DFT results

According to DFT-PBEsol, aluminum monoxide (Imm2) (-3% biaxial strain in the (010) plane) has a hole eff. mass (directional harmonic avg.) of 1.264 m_0, an elastic strain energy of 21.22 meV/atom and a mean in-plane stress (negative in compression) of -7.708 GPa.